clean Rh(111), Ti atom (in Cl2Ti; bonded to 2 Cl, and to 4 Rh of the surface) of the adsorbed product of the step TiCl3* → TiCl2* + Cl* (earlier: TiCl4 dissociates at its bond to Cl), coverage 1.01 × 10¹⁴ cm⁻² by r2SCAN+rVV10 (remark: the product may have lower forms) -> length of the Ti–Cl bond 2.32 angstrom, shortest adsorbate–surface Ti–Rh distance 2.28 angstrom, d_max(Ti–Rh) to the surface 2.97 angstrom, vertical position with respect to the top non-H surface atom prior to adsorption 1.8 angstrom
bare TiN(100), Ti atom (in Cl2Ti; bonded to 2 Cl, and to N of the surface) of the adsorbed product of the step TiCl3* → TiCl2* + Cl* (earlier: TiCl4 dissociates at its bond to Cl), coverage 0.86 per nm² by r2SCAN+rVV10 (remark: the product may have lower forms) -> length of the Ti–Cl bond 2.30 angstrom, bond length between adsorbate Ti and surface N 1.88 angstrom, vertical position with respect to the top non-H surface atom prior to adsorption 1.9 angstrom